Computed values

Formula, Symmetry, System, Theory, Computed band gap [eV]
SnIn4Mg4, I4/mmm, -, HSE06, 0.00
Ag12SiGeS2O16, I-4m2, -, N12, 0.00
Al2CuIrRu2, P4/mmm, "(101) facet, 8.4 Å film", LDA, 0.00
CuAuCaGe2, I-4m2, "(100) facet, 4.2 Å film", PBEsol, 0.00
PdAu2Al6, Immm, "(001) surface, 6.3 Å film", r2SCAN+rVV10, 0.00
VNb3N4, P3m1, "(11-20) facet, 6.2 Å film", HSE12+SOC, 0.65
HfCu2S3, C2/m, -, SOGGA, 0.59
Al2Cu2PtCoZr2, P-4m2, -, HSE06, 0.00
ZnAg4Mg2Ba, R-3m, "(11-20) facet, 6.9 Å film", r2SCAN, 0.00
Rh2NiZn3, P-3m1, -, PBEsol, 0.00
RhNaRb2Br6, P-3m1, "(10-10) facet, 12.7 Å film", HSE06, 3.23
Al3Pt2, -, "film, in (11-20) orientation,, about 8 Å thick, with Ge for the outermost Al", HSE06, 0.00
Cu2AgNi, I4/mmm, "(100) facet, 9.3 Å film", HISS, 0.00
MgCdZn4O6, -, "(100) film, about 13 Å thick ({001} on the underlying tetragonal axes), with Sn for the outermost Zn", PBEsol, 1.10
PtRu, P4/nmm, "(110) facet, 5.7 Å film", HSEsol, 0.00
ULi2Br6, C2/m, -, HSE06, 2.92
Cu4Ge2Se5S, P1, -, HSE06, 0.70
Ge9C, Imm2, "(100) facet, 3.8 Å film", PBEsol, 0.66
CuIrS2, R-3m, "(11-20) surface, 14.3 Å film", PBEsol, 0.19
ZnSr2Ba, -, "film, in (110) orientation,, about 8 Å thick (on the ordered crystal's own axes), with K for the outermost Ba", N12, 0.00
bismuth trifluoride, Cmcm, "(001) facet, 10.9 Å film", HSE06, 6.22
AgNiMg2, P4/mmm, "(110) facet, 6.5 Å film", HSE06, 0.00
BiAs3Se3O4, Amm2, -, SCAN+rVV10, 0.17
Mg4Co, C2/c, "(001) surface, 11.7 Å film", HISS, 0.00